Relaxed structures from a DFT study of a Ga vacancy near the interface of Al2O3 on As-terminated In0.5Ga0.5As(001)

They can include metastable forms and reference structures, such as a clean host or a free molecule. Learned potentials proposed many of the starting structures, and made any amorphous part.

A periodic cell (Al58As56Ga23H4In24O81, charge +2, net moment 1 μB), relaxed in r2SCAN:
246
Lattice="11.849 0 0 0 11.7451 0 -0.5169 -0.4714 31.2563" pbc="T T T"
As 4.02 4.889 0.148
As 8.248 1.981 0.249
As 8.068 7.758 0.227
As 10.524 4.831 0.398
H 5.214 5.788 0.432
As 0.549 6.503 0.491
As 3.393 9.532 0.58
As 9.568 9.689 0.61
In 5.677 2.866 1.338
In 5.722 8.782 1.57
As 2.515 11.583 1.646
Ga 8.521 -0.012 1.682
Ga 2.543 5.829 1.841
Ga 8.877 5.931 1.882
In 11.619 8.598 1.884
In 11.373 3.076 2.059
As 4.142 1.281 2.996
As 7.278 4.299 3.013
As 10.03 1.236 3.246
As 4.158 7.216 3.152
As 7.263 10.182 3.185
As 1.485 4.177 3.32
As 1.39 10.121 3.296
As 10.09 7.257 3.515
Ga 8.611 2.83 4.607
In 5.708 5.683 4.629
Ga 2.844 2.684 4.701
Ga 2.859 8.641 4.706
In 5.666 11.627 4.664
In 11.711 5.668 4.832
Ga 8.626 8.734 4.779
In 11.643 11.601 4.796
As 7.291 1.35 6.103
As 4.166 4.201 6.137
As 7.249 7.201 6.135
As 1.438 1.311 6.188
As 9.993 4.222 6.151
As 1.452 7.22 6.177
As 10.026 10.143 6.219
As 4.125 10.157 6.173
Ga 8.664 -0.1 7.624
In 11.641 2.788 7.635
Ga 2.784 5.694 7.605
Ga 8.65 5.752 7.608
In 5.742 2.78 7.673
In 11.651 8.647 7.675
In 5.711 8.673 7.667
Ga 2.77 11.586 7.682
As 4.145 1.302 9.131
As 10.046 1.317 9.083
As 1.398 4.272 9.072
As 7.318 4.293 9.104
As 4.117 7.158 9.076
As 10.02 7.182 9.101
As 1.403 10.124 9.124
As 7.323 10.168 9.09
Ga 8.708 2.814 10.534
In 5.754 -0.147 10.633
In 11.644 -0.138 10.581
Ga 2.766 2.803 10.55
In 5.691 5.728 10.602
In 11.614 5.696 10.572
Ga 2.76 8.604 10.564
Ga 8.68 8.7 10.576
As 1.377 1.381 12.004
As 7.361 1.402 12.03
As 1.354 7.163 12.02
As 7.293 7.222 12.021
As 4.172 10.033 12.003
As 4.112 4.231 12.07
As 10.065 4.194 12.058
As 10.065 10.152 12.055
Ga 2.783 -0.168 13.312
Ga 8.65 5.704 13.412
Ga 8.754 -0.024 13.492
Ga 2.664 5.663 13.498
In -0.197 8.65 13.53
In -0.174 2.783 13.622
In 5.786 2.832 13.574
In 5.741 8.629 13.623
As 4.13 1.233 14.796
As 1.42 10.249 14.832
As 9.961 7.129 14.879
As 7.405 10.271 14.896
As 3.996 7.099 14.953
As 7.315 4.411 15.063
As 10.121 1.328 15.154
As 1.383 4.243 15.154
Ga 8.777 8.777 16.314
Ga 2.84 8.851 16.285
In 5.617 -0.211 16.383
Ga 2.772 2.509 16.413
Ga 8.696 2.919 16.469
In 11.518 5.78 16.493
In -0.101 -0.239 16.635
In 5.522 5.707 16.593
As 0.743 7.969 17.509
As 6.577 7.971 17.501
H 8.424 0.317 17.743
As 2.115 0.581 17.801
As 7.319 1.357 17.773
As 4.568 3.478 17.764
As 10.627 9.456 17.933
As 4.658 9.593 17.875
As 9.982 4.499 18.247
H 1.068 7.678 18.961
Al 3.005 3.98 19.409
O 9.614 -0.226 19.743
O 1.406 4.677 19.75
O 6.887 5.897 19.813
Al -0.179 3.775 19.877
Al 6.935 7.859 19.885
O -0.006 1.988 19.989
Al 8.638 5.704 19.965
Al 1.567 1.086 20.083
Al 7.479 1.757 20.195
O 6.941 9.638 20.169
O 4.527 0.394 20.308
O 8.778 7.485 20.383
Al 10.412 1.054 20.515
O 3.833 5.18 20.529
Al 8.335 10.682 20.505
O 9.144 2.331 20.567
Al 5.634 10.858 20.608
Al 4.514 2.012 20.727
O 2.736 2.54 20.687
O 6.12 2.818 20.725
Al 5.485 5.764 20.858
O 7.136 0.185 20.965
Al 2.149 5.863 21.016
O 5.472 7.536 21.054
O 1.152 -0.05 21.324
O 2.653 7.553 21.334
O 11.149 3.901 21.614
O 8.741 4.952 21.601
O 0.411 6.392 21.595
Al 9.857 8.255 21.624
O -0.286 8.92 21.761
Al 4.16 8.36 21.933
O 9.131 9.873 21.863
Al 9.354 3.329 22.049
O 4.729 10.084 22.003
O 10.529 0.701 22.299
Al 1.104 7.899 22.281
Al 0.649 10.424 22.346
O 6.235 5.15 22.404
O 4.404 2.67 22.513
Al 6.177 3.353 22.469
O 2.056 4.822 22.505
Al 2.691 3.201 22.606
O 7.799 2.581 22.692
Al 0.242 4.99 22.651
Al 7.934 5.903 22.899
O 9.297 7.175 22.967
O 1.983 9.444 22.951
Al 9.734 10.858 23.199
Al -0.37 1.808 23.33
O 1.22 2.556 23.278
O 4.141 7.739 23.643
Al 4.76 11.002 23.584
O 10.16 2.959 23.72
O 5.821 0.76 23.772
O 11.396 10.608 23.819
O 8.451 0.041 23.984
Al 7.432 1.483 24.02
O 1.262 7.392 23.993
O 7.091 7.055 24.198
O 3.423 0.59 24.308
O 6.086 3.17 24.325
O 11.444 5.239 24.339
O 6.139 10.021 24.33
O 8.319 4.859 24.377
Al 2.667 8.566 24.443
Al 4.61 1.976 24.462
O 9.062 9.454 24.498
Al 8.796 7.736 24.585
O 3.201 3.235 24.711
Al 5.404 7.196 24.737
O 3.774 9.988 24.819
O 0.239 1.173 24.882
Al 9.973 4.305 24.883
Al 7.723 10.455 24.916
Al 6.662 4.652 25.095
Al 1.615 2.285 25.202
O 5.065 5.504 25.235
Al 0.712 6.337 25.254
Al -0.133 11.322 25.393
O 7.858 1.675 25.813
Al 3.547 4.65 25.769
Al 3.028 11.349 25.797
O 2.25 5.769 25.94
O 9.506 7.05 25.976
Al 5.381 9.829 25.951
O 1.318 10.572 26.071
O 2.48 8.267 26.205
O 4.941 1.988 26.3
O 0.933 3.41 26.318
O 5.379 8.084 26.289
O 10.328 0.133 26.401
O 9.849 3.493 26.44
Al 9.494 1.712 26.567
O 7.157 10.215 26.557
O 2.424 1.085 26.707
O 0.225 7.254 26.712
Al 6.558 2.351 26.809
O 6.805 4.122 26.756
O 4.514 11.071 26.851
Al 1.01 9.007 26.995
Al 10.298 7.822 27.329
O 3.595 3.959 27.437
O 11.105 9.464 27.368
Al 2.229 6.872 27.468
Al 3.632 2.165 27.585
Al 1.075 3.726 27.994
Al 5.207 7.648 28.023
Al 10.652 11.073 28.012
O 3.886 6.497 28.206
O 8.581 8.445 28.247
Al 7.758 10.011 28.204
O 9.36 1.951 28.333
Al 9.695 3.715 28.284
Al 6.78 4.878 28.343
O 6.617 6.63 28.427
Al 1.726 0.638 28.521
O 6.896 2.035 28.483
O 1.528 5.47 28.539
O 1.764 8.404 28.539
Al 4.789 11.208 28.609
O 0.158 0.059 28.697
O 11.327 4.13 28.735
O 9.044 11.136 28.68
O 2.01 2.389 28.751
O 8.481 4.933 28.765
O 10.352 6.786 28.809
O 4.642 9.159 28.78
O 4.503 1.325 28.916
Al 3.798 4.89 28.993
O 2.907 11.099 28.973
O 6.568 11.111 28.987
Al 8.455 6.851 29.097
Al 8.034 0.81 29.202
O 5.485 4.109 29.255
Al -0.115 5.789 29.342
Al 2.947 9.372 29.44
Al 5.688 2.338 29.804
H 9.502 9.425 30.443

A periodic cell (Al58As56Ga23H4In24O81, net moment 1 μB), relaxed in r2SCAN:
246
Lattice="11.849 0 0 0 11.7451 0 -0.5169 -0.4714 31.2563" pbc="T T T"
As 7.996 7.772 0.127
As 8.213 2.016 0.233
As 4.048 4.921 0.205
As 10.569 4.779 0.284
As 0.557 6.508 0.259
As 1.038 0.727 0.363
H 5.233 5.822 0.504
As 9.489 9.701 0.566
In 5.176 8.918 1.025
In 5.546 2.888 1.337
In 11.668 2.781 1.602
Ga 8.419 0 1.679
Ga 8.891 5.934 1.702
In 11.591 8.578 1.708
As 2.791 11.508 1.736
Ga 2.42 5.844 1.778
As 7.225 4.369 2.896
As 6.933 10.152 2.902
As 3.966 7.401 2.967
As 9.969 1.38 3.099
As 4.006 1.483 3.106
As 1.3 4.226 3.24
As 1.282 10.173 3.199
As 10.002 7.321 3.377
In 5.61 5.841 4.396
Ga 8.552 2.898 4.475
Ga 8.442 8.812 4.546
In 11.504 -0.042 4.639
Ga 2.713 8.73 4.634
In 5.59 11.675 4.554
Ga 2.692 2.882 4.701
In 11.574 5.726 4.712
As 7.219 1.412 5.993
As 4.105 4.382 6.038
As 7.152 7.272 6.005
As 9.89 10.197 6.046
As 1.329 1.359 6.102
As 9.896 4.277 6.078
As 1.332 7.266 6.09
As 4.036 10.223 6.094
Ga 8.582 -0.047 7.503
In 11.551 2.837 7.547
In 5.657 2.868 7.525
Ga 2.702 5.796 7.53
Ga 8.551 5.813 7.498
In 11.526 8.726 7.532
Ga 2.68 -0.093 7.591
In 5.629 8.735 7.56
As 4.07 1.388 9.024
As 9.959 1.363 9.005
As 1.325 4.327 8.987
As 7.231 4.345 9.018
As 4.044 7.237 9.018
As 9.932 7.247 9.005
As 1.299 10.176 9.027
As 7.25 10.221 9.003
In 5.679 -0.074 10.523
In 11.567 -0.083 10.503
Ga 2.694 2.865 10.47
Ga 8.627 2.864 10.452
In 5.615 5.781 10.524
In 11.538 5.759 10.472
Ga 2.671 8.677 10.484
Ga 8.604 8.752 10.495
As 1.315 1.43 11.938
As 4.102 10.108 11.921
As 7.292 1.444 11.968
As 10 4.246 11.979
As 4.05 4.279 12.014
As 1.284 7.209 11.951
As 7.231 7.263 11.959
As 10 10.195 11.994
Ga 2.728 -0.108 13.26
Ga 8.688 0.012 13.435
Ga 2.602 5.712 13.44
Ga 8.594 5.742 13.357
In 5.727 2.875 13.52
In 5.674 8.692 13.535
In 11.589 8.689 13.473
In 11.613 2.839 13.552
As 4.084 1.275 14.766
As 9.91 7.154 14.842
As 1.375 10.282 14.775
As 3.951 7.154 14.887
As 7.346 10.301 14.853
As 7.272 4.444 15.025
As 10.074 1.366 15.097
As 1.33 4.279 15.105
Ga 2.805 8.895 16.241
Ga 8.717 8.799 16.274
In 5.571 -0.18 16.359
Ga 2.74 2.559 16.395
Ga 8.654 2.939 16.44
In 5.47 5.762 16.534
In 11.472 5.806 16.469
In -0.135 -0.201 16.581
As 0.702 8.007 17.466
As 6.546 7.988 17.518
H 8.401 0.329 17.71
As 4.526 3.566 17.723
As 2.078 0.607 17.763
As 7.298 1.371 17.768
As 10.58 9.493 17.877
As 4.625 9.614 17.854
As 9.999 4.505 18.273
H 1.022 7.722 18.921
Al 3.026 3.973 19.463
O 9.626 -0.219 19.758
O 1.425 4.685 19.814
Al -0.146 3.768 19.914
O 6.895 5.907 19.854
Al 6.928 7.845 19.92
O 0.028 1.979 20.011
Al 8.652 5.709 19.998
Al 1.604 1.066 20.085
Al 7.499 1.742 20.201
O 6.96 9.618 20.205
O 4.55 0.345 20.338
O 8.799 7.488 20.408
Al 10.433 1.061 20.524
Al 8.366 10.666 20.526
O 9.164 2.342 20.555
O 2.788 2.495 20.619
O 3.845 5.164 20.601
O 6.125 2.784 20.731
Al 5.663 10.827 20.67
Al 4.521 1.956 20.79
Al 5.496 5.753 20.914
O 7.164 0.168 20.974
Al 2.152 5.84 21.105
O 5.467 7.52 21.123
O 1.203 -0.12 21.297
O 2.644 7.515 21.474
O 8.762 4.952 21.631
O 11.185 3.872 21.655
O 0.412 6.376 21.711
Al 9.89 8.238 21.661
O -0.256 8.889 21.861
O 9.178 9.869 21.884
Al 9.375 3.325 22.057
Al 4.155 8.315 22.06
O 4.764 10.031 22.055
O 10.554 0.734 22.303
O 6.266 5.121 22.438
Al 0.717 10.395 22.38
O 4.44 2.64 22.524
Al 6.214 3.317 22.483
Al 1.098 7.846 22.48
O 2.046 4.777 22.576
O 7.838 2.554 22.682
Al 0.237 4.966 22.733
Al 2.772 3.22 22.831
Al 7.957 5.89 22.955
O 9.339 7.148 22.987
O 1.981 9.389 23.092
Al 9.797 10.85 23.223
O 1.293 2.435 23.343
Al -0.379 1.839 23.364
Al 4.833 10.957 23.618
O 10.151 2.989 23.724
O 5.94 0.722 23.757
O 4.123 7.698 23.765
O -0.38 10.701 23.834
O 8.523 0.013 24.017
Al 7.52 1.468 24.042
O 3.582 0.48 24.177
O 7.149 7.074 24.232
O 1.201 7.353 24.222
O 6.15 3.118 24.333
O 8.344 4.849 24.438
O -0.348 5.152 24.431
O 6.173 9.995 24.402
Al 4.696 1.901 24.477
O 9.115 9.438 24.534
Al 8.888 7.715 24.615
Al 2.607 8.56 24.65
O 3.288 3.26 24.671
Al 5.45 7.159 24.79
O 3.816 9.934 24.912
O 0.058 1.337 25.016
Al 9.993 4.275 24.961
Al 7.764 10.436 24.959
Al 6.707 4.572 25.155
Al 1.595 2.329 25.263
O 5.155 5.458 25.293
Al -0.043 -0.349 25.417
Al 0.777 6.152 25.479
Al 3.078 -0.343 25.741
O 7.975 1.617 25.842
Al 3.625 4.599 25.853
O 9.747 7.004 25.915
O 2.466 5.863 25.994
Al 5.38 9.817 26.034
O 1.422 10.668 26.013
O 5.035 1.858 26.289
O 1.063 3.574 26.333
O 5.406 8.058 26.323
O 2.53 1.249 26.351
O 2.298 8.374 26.438
O 10.458 0.022 26.543
O 9.909 3.428 26.498
Al 9.618 1.639 26.63
O 7.184 10.231 26.607
Al 6.635 2.241 26.832
O 6.838 4.01 26.787
O 4.438 11.017 26.981
O 0.327 6.66 27.191
Al 10.372 7.71 27.385
O 11.272 9.253 27.41
O 3.637 3.791 27.469
Al 1.269 9.499 27.495
Al 3.62 1.973 27.572
Al 2.284 6.915 27.577
Al 5.325 7.551 28.036
Al 1.215 3.557 28.059
Al 10.807 10.863 28.071
O 3.971 6.456 28.244
O 8.628 8.377 28.175
Al 7.847 9.959 28.234
O 9.506 1.863 28.404
Al 9.781 3.65 28.395
Al 6.814 4.757 28.38
O 6.708 6.515 28.363
O 6.998 1.952 28.495
O 0.666 11.095 28.508
O 2.004 2.057 28.729
O -0.393 4.085 28.668
O 1.833 5.221 28.682
O 9.189 11.046 28.734
Al 4.888 11.137 28.728
O 8.509 4.822 28.78
O 10.295 6.695 28.848
O 1.993 8.402 28.836
O 4.88 9.073 28.82
O 4.572 1.243 28.917
Al 3.725 4.832 29.008
Al 0.019 5.819 28.983
O 6.691 11.07 29.044
Al 8.474 6.78 29.115
Al 8.145 0.745 29.258
O 5.495 4.029 29.284
Al 1.774 0.387 29.511
O 3.196 10.91 29.517
Al 5.758 2.269 29.804
Al 3.342 9.117 29.796
H 9.439 9.482 30.415

A periodic cell (Al58As56Ga23H4In24O81, charge +1), relaxed in r2SCAN:
246
Lattice="11.849 0 0 0 11.7451 0 -0.5169 -0.4714 31.2563" pbc="T T T"
As 0.848 0.48 0.196
As 7.949 2.075 0.188
As 4.168 4.624 0.178
As 10.713 4.713 0.339
H 5.246 5.684 0.344
As 0.662 6.439 0.271
As 8.229 7.717 0.259
As 9.677 9.709 0.581
As 2.846 10.951 0.956
In 0.145 2.692 1.594
Ga 8.586 0.046 1.656
In 5.746 2.904 1.75
Ga 2.571 5.668 1.719
In 6.11 8.518 1.734
In 11.713 8.461 1.761
Ga 9.141 5.825 1.869
As 1.561 10.041 2.92
As 4.058 1.388 3.016
As 10.15 1.416 3.036
As 4.16 7.234 2.965
As 7.462 4.416 3.056
As 7.325 10.302 3.202
As 1.497 4.183 3.309
As 10.178 7.291 3.481
In -0.016 -0.055 4.435
Ga 2.921 8.732 4.547
In 5.669 0.094 4.594
Ga 8.781 2.868 4.557
In 5.837 5.83 4.573
Ga 3.055 2.872 4.673
Ga 8.766 8.843 4.736
In -0.053 5.708 4.774
As 1.55 1.371 6.022
As 7.418 1.416 6.044
As 10.106 4.272 6.128
As 4.289 4.397 6.135
As 1.564 7.292 6.073
As 7.373 7.322 6.095
As 4.213 10.213 6.058
As 10.245 10.288 6.054
Ga 8.818 -0.025 7.516
In -0.074 2.798 7.537
Ga 2.834 -0.102 7.552
In 5.861 2.871 7.588
Ga 2.887 5.835 7.575
Ga 8.748 5.809 7.553
In -0.083 8.738 7.555
In 5.791 8.776 7.596
As 4.224 1.378 9.012
As 10.154 1.388 9.029
As 1.496 4.337 8.985
As 10.131 7.272 9.008
As 7.449 10.252 8.996
As 7.411 4.364 9.065
As 4.218 7.272 9.053
As 1.493 10.199 9.055
In -0.118 -0.081 10.524
In 5.846 -0.063 10.521
Ga 2.855 2.868 10.469
Ga 8.8 2.875 10.482
In -0.148 5.756 10.482
Ga 2.842 8.7 10.52
Ga 8.773 8.766 10.498
In 5.772 5.796 10.554
As 1.46 1.452 11.945
As 4.267 10.132 11.938
As 7.435 1.461 11.977
As 4.187 4.291 12.018
As 10.148 4.272 12.001
As 1.43 7.224 11.955
As 7.385 7.29 11.963
As 10.144 10.211 12.007
Ga 2.865 -0.092 13.261
Ga 8.816 0.023 13.448
Ga 2.728 5.723 13.448
Ga 8.721 5.763 13.372
In 5.851 2.884 13.527
In -0.13 8.69 13.479
In -0.108 2.846 13.566
In 5.816 8.698 13.551
As 4.19 1.297 14.772
As 1.498 10.297 14.767
As 4.069 7.172 14.891
As 10.028 7.179 14.856
As 7.471 10.312 14.867
As 7.368 4.472 15.026
As 10.177 1.392 15.107
As 1.44 4.298 15.114
Ga 2.902 8.903 16.245
In 5.671 -0.173 16.34
Ga 8.836 8.819 16.3
Ga 2.826 2.568 16.397
Ga 8.739 2.974 16.44
In 11.574 5.82 16.48
In -0.033 -0.195 16.56
In 5.554 5.769 16.554
As 0.809 8.021 17.475
As 6.636 7.999 17.531
H 8.45 0.372 17.732
As 7.34 1.412 17.736
As 2.158 0.616 17.77
As 4.57 3.582 17.758
As 10.697 9.515 17.895
As 4.721 9.64 17.857
As 10.015 4.55 18.248
H 1.147 7.75 18.929
Al 3.001 3.957 19.455
O 9.585 -0.27 19.785
O 1.399 4.672 19.794
O -0.021 1.968 19.916
Al -0.17 3.762 19.889
O 6.874 5.888 19.858
Al 6.896 7.817 19.946
Al 8.641 5.713 19.98
Al 1.552 1.044 20.067
Al 7.418 1.748 20.167
O 6.898 9.579 20.245
O 4.447 0.32 20.371
Al 10.368 1.092 20.42
O 8.756 7.486 20.45
O 9.085 2.347 20.502
Al 8.279 10.648 20.514
O 3.804 5.146 20.603
Al 5.563 10.784 20.628
O 2.727 2.492 20.651
O 6.056 2.769 20.742
Al 4.46 1.934 20.808
O 7.078 0.158 20.908
Al 5.459 5.715 20.896
Al 2.112 5.822 21.099
O 5.428 7.477 21.148
O 1.057 -0.139 21.257
O 2.593 7.495 21.492
O 11.166 3.793 21.642
O 8.758 4.912 21.59
O 0.356 6.341 21.684
Al 9.75 8.248 21.769
O 11.477 8.839 21.884
O 9.074 9.904 21.935
Al 9.321 3.274 22.049
O 4.691 9.997 22.048
Al 4.117 8.272 22.088
O 10.448 0.863 22.236
Al 0.615 10.359 22.346
O 6.23 5.08 22.416
O 4.386 2.612 22.54
Al 6.158 3.273 22.511
Al 1.017 7.816 22.464
O 1.997 4.758 22.566
O 7.78 2.487 22.677
Al 0.19 4.931 22.703
Al 2.71 3.19 22.788
Al 7.896 5.779 22.896
O 9.067 7.153 23.049
Al 9.755 11.106 23.018
O 1.873 9.382 23.074
Al 11.411 1.909 23.335
O 1.239 2.407 23.308
Al 4.764 10.941 23.606
O 10.088 3.013 23.727
O 11.319 10.741 23.745
O 5.875 0.714 23.773
O 4.027 7.691 23.811
O 8.46 -0.086 24.029
Al 7.473 1.402 24.038
O 3.516 0.475 24.171
O 1.115 7.343 24.207
O 8.289 4.777 24.346
O 6.063 3.177 24.354
O 11.438 5.148 24.382
O 6.088 9.939 24.39
Al 4.62 1.913 24.468
O 6.94 6.779 24.528
Al 2.496 8.575 24.632
O 3.177 3.226 24.658
Al 8.672 7.497 24.777
O 8.941 9.174 24.857
O 3.727 9.932 24.896
O -0.034 1.338 24.977
Al 9.912 4.33 24.964
Al 5.229 7.133 24.969
Al 7.703 10.317 24.97
Al 6.602 4.751 25.087
Al 1.516 2.305 25.231
Al -0.185 -0.347 25.35
O 4.935 5.427 25.363
Al 0.694 6.124 25.441
Al 2.969 -0.361 25.713
O 7.894 1.647 25.79
Al 3.456 4.548 25.86
O 1.289 10.639 25.897
O 2.349 5.858 26.021
O 9.611 6.667 25.977
Al 5.285 9.841 26.029
O 2.413 1.214 26.345
O 4.922 1.891 26.285
O 0.971 3.578 26.276
O 2.186 8.374 26.415
O 10.297 0.022 26.465
O 9.816 3.434 26.481
O 5.228 8.107 26.481
Al 9.508 1.652 26.601
O 7.026 10.301 26.606
Al 6.541 2.355 26.705
O 6.787 4.126 26.73
O 4.31 10.99 26.991
O 0.198 6.638 27.142
Al 10.347 7.575 27.307
O 11.088 9.199 27.26
Al 1.076 9.487 27.379
O 3.467 3.755 27.481
Al 3.502 1.941 27.562
Al 2.141 6.925 27.568
Al 10.59 10.791 27.948
Al 1.078 3.568 28.008
Al 5.097 7.625 28.227
O 8.463 8.372 28.166
Al 7.677 9.951 28.208
Al 9.65 3.679 28.329
Al 6.699 4.846 28.334
O 3.799 6.454 28.311
O 0.437 11.064 28.345
O 6.872 1.926 28.36
O 9.369 1.885 28.386
O 6.528 6.592 28.521
O 11.319 4.101 28.635
O 1.806 2.059 28.679
O 1.7 5.202 28.693
O 9.014 11.052 28.689
O 8.398 4.88 28.773
O 1.687 8.389 28.772
Al 4.685 11.107 28.752
O 4.433 1.251 28.944
O 10.22 6.736 28.882
Al 3.587 4.794 28.987
Al -0.084 5.804 29.03
Al 8.379 6.812 29.087
O 4.508 9.056 29.134
O 6.495 11.002 29.06
Al 7.992 0.761 29.175
O 5.411 4.024 29.189
Al 1.478 0.407 29.347
O 2.904 11.011 29.301
Al 5.679 2.284 29.661
Al 2.8 9.293 29.839
H 9.543 9.388 30.389

A periodic cell (Al58As56Ga23H4In24O81, charge -1), relaxed in r2SCAN:
246
Lattice="11.849 0 0 0 11.7451 0 -0.5169 -0.4714 31.2563" pbc="T T T"
As 4.18 4.675 0.202
As 0.642 6.477 0.211
As 7.906 1.992 0.313
As 10.563 4.912 0.266
As 7.963 7.803 0.277
H 5.232 5.753 0.401
As 9.55 9.678 0.584
As 3.427 10.427 1.016
In 11.55 2.67 1.244
In 5.511 8.834 1.636
Ga 2.499 5.622 1.732
In 11.689 8.498 1.67
Ga 8.497 11.682 1.719
In 5.705 2.985 1.807
Ga 8.991 5.997 1.8
As 1.688 9.938 2.807
As 4.045 1.343 2.943
As 10.098 1.331 3.026
As 1.327 3.971 3.088
As 7.485 4.427 3.077
As 4.124 7.052 3.069
As 7.211 10.165 3.196
As 10.179 7.315 3.436
In 0.047 11.641 4.326
In 5.635 0.03 4.545
Ga 2.959 2.822 4.549
Ga 8.757 2.811 4.539
Ga 2.856 8.56 4.537
In 11.752 5.586 4.606
In 5.81 5.745 4.608
Ga 8.719 8.81 4.689
As 1.53 1.317 5.986
As 7.364 1.365 6.021
As 1.459 7.16 6.037
As 4.146 10.141 6.007
As 10.234 10.26 5.979
As 10.077 4.238 6.089
As 4.21 4.293 6.096
As 7.352 7.278 6.087
Ga 8.798 -0.071 7.456
In -0.114 2.746 7.478
Ga 2.835 5.754 7.527
Ga 8.711 5.764 7.522
In 5.745 8.738 7.546
In 11.7 8.67 7.485
Ga 2.801 11.569 7.509
In 5.79 2.799 7.554
As 4.176 1.303 9
As 10.119 1.343 8.993
As 1.454 4.265 8.963
As 7.359 4.307 9.023
As 4.171 7.215 9.004
As 10.09 7.222 8.991
As 1.438 10.126 9.006
As 7.419 10.203 8.955
Ga 2.814 2.805 10.444
Ga 8.756 2.829 10.44
In 11.667 5.701 10.444
In -0.153 -0.137 10.477
In 5.819 -0.12 10.487
In 5.73 5.75 10.509
Ga 2.8 8.644 10.473
Ga 8.729 8.718 10.464
As 1.416 1.395 11.924
As 7.399 1.416 11.95
As 1.393 7.17 11.925
As 7.341 7.242 11.938
As 4.225 10.083 11.905
As 4.151 4.241 11.989
As 10.107 4.224 11.97
As 10.103 10.168 11.976
Ga 2.832 -0.137 13.239
Ga 8.686 5.716 13.344
Ga 8.781 -0.017 13.421
Ga 2.693 5.672 13.42
In -0.168 8.645 13.439
In -0.149 2.802 13.54
In 5.817 2.842 13.503
In 5.778 8.662 13.52
As 1.449 10.256 14.735
As 4.159 1.258 14.758
As 9.99 7.138 14.829
As 7.432 10.282 14.846
As 4.032 7.133 14.853
As 7.34 4.43 15.008
As 10.134 1.356 15.094
As 1.399 4.254 15.094
Ga 2.874 8.874 16.199
In 5.643 -0.2 16.34
Ga 8.792 8.777 16.273
Ga 2.796 2.531 16.39
Ga 8.702 2.937 16.447
In -0.075 -0.232 16.541
In 5.528 5.749 16.518
In 11.532 5.783 16.466
As 0.774 7.989 17.446
As 6.601 7.978 17.511
As 4.543 3.59 17.72
H 8.425 0.349 17.751
As 2.105 0.575 17.751
As 7.315 1.385 17.772
As 4.667 9.6 17.818
As 10.654 9.476 17.868
As 9.998 4.533 18.275
H 1.109 7.716 18.9
Al 3.013 3.978 19.449
O 9.621 -0.221 19.757
O 1.412 4.694 19.813
Al -0.157 3.778 19.913
O 6.876 5.918 19.864
Al 6.911 7.857 19.929
O -0.004 1.988 19.981
Al 8.635 5.729 20.018
Al 1.565 1.058 20.06
Al 7.452 1.763 20.215
O 6.939 9.632 20.209
O 4.535 0.331 20.366
O 8.78 7.508 20.42
Al 10.403 1.08 20.522
O 2.765 2.467 20.509
Al 8.349 10.682 20.523
O 9.122 2.359 20.551
O 3.821 5.171 20.596
O 6.064 2.78 20.746
Al 5.655 10.832 20.716
Al 4.461 1.945 20.811
Al 5.468 5.766 20.913
O 7.152 0.181 20.984
Al 2.138 5.843 21.114
O 5.447 7.532 21.131
O 1.139 -0.104 21.296
O 2.637 7.513 21.502
O 11.156 3.889 21.644
O 8.732 4.986 21.657
O 0.395 6.393 21.701
Al 9.849 8.258 21.691
O -0.3 8.899 21.88
O 9.136 9.888 21.893
Al 9.334 3.345 22.051
Al 4.145 8.308 22.11
O 4.752 10.027 22.084
O 10.504 0.777 22.3
O 6.217 5.134 22.439
Al 0.655 10.423 22.409
O 4.36 2.665 22.522
Al 6.144 3.334 22.495
Al 1.075 7.867 22.48
O 2.008 4.784 22.59
O 7.785 2.597 22.683
Al 0.197 4.99 22.725
Al 2.738 3.26 22.96
Al 7.883 5.919 22.98
O 9.265 7.184 23.017
O 1.94 9.413 23.078
Al 9.723 10.873 23.239
Al 11.421 1.848 23.385
O 1.249 2.451 23.398
Al 4.792 10.959 23.646
O 10.11 3.026 23.713
O 5.902 0.741 23.762
O 4.09 7.703 23.815
O 11.382 10.739 23.847
O 8.47 0.064 24.018
Al 7.474 1.518 24.05
O 3.545 0.482 24.204
O 1.151 7.386 24.226
O 6.087 3.132 24.346
O 7.071 7.121 24.253
O 11.444 5.204 24.414
O 6.131 10.01 24.439
Al 4.659 1.884 24.533
O 8.274 4.882 24.456
O 9.034 9.498 24.546
Al 8.783 7.779 24.629
O 3.269 3.26 24.729
Al 2.531 8.611 24.672
Al 9.941 4.326 24.923
Al 5.396 7.203 24.895
O 3.784 9.937 24.91
O -0.03 1.338 25.038
Al 7.704 10.517 24.998
Al 6.666 4.554 25.211
Al 1.51 2.307 25.318
O 5.143 5.479 25.364
Al -0.157 -0.351 25.486
Al 0.741 6.172 25.479
Al 2.983 -0.381 25.746
O 7.961 1.69 25.829
O 1.344 10.565 25.823
Al 3.609 4.61 25.898
O 2.426 5.846 25.968
O 9.585 7.118 25.985
Al 5.331 9.865 26.081
O 5.014 1.805 26.327
O 2.456 1.213 26.368
O 0.983 3.566 26.36
O 9.855 3.531 26.466
O 5.351 8.115 26.45
O 2.254 8.362 26.456
Al 9.596 1.726 26.639
O 7.096 10.384 26.633
O 10.4 0.118 26.65
O 6.8 3.974 26.843
Al 6.615 2.184 26.881
O 4.281 10.952 27.036
O 0.322 6.621 27.181
Al 1.095 9.459 27.41
O 3.627 3.751 27.465
Al 10.042 7.928 27.459
O 11.072 9.358 27.462
Al 3.548 1.937 27.604
Al 2.205 6.891 27.579
Al 1.107 3.593 28.09
O 3.885 6.378 28.229
Al 5.131 7.603 28.188
O 0.723 11.091 28.2
Al 9.726 3.847 28.31
O 8.429 8.47 28.251
Al 7.648 10.089 28.306
Al 10.76 11.042 28.308
O 9.516 2.083 28.404
Al 6.718 4.808 28.405
O 7.035 1.738 28.497
O 6.547 6.563 28.509
O 11.374 4.229 28.647
O 1.93 2.103 28.722
O 1.805 5.181 28.716
O 8.978 11.19 28.724
O 8.42 4.939 28.773
O 1.667 8.328 28.813
Al 4.623 11.009 28.816
O 4.492 1.2 28.944
Al -0.057 5.962 28.922
O 10.183 6.821 28.851
Al 3.64 4.757 28.999
O 4.394 8.935 29.064
Al 8.337 6.848 29.188
O 6.302 10.698 29.171
O 5.507 3.902 29.271
Al 1.519 0.424 29.392
Al 8.46 1.021 29.408
O 2.928 10.984 29.484
Al 5.772 2.132 29.721
Al 2.808 9.199 29.881
H 9.353 9.453 30.395
As -0.399 0.19 30.835
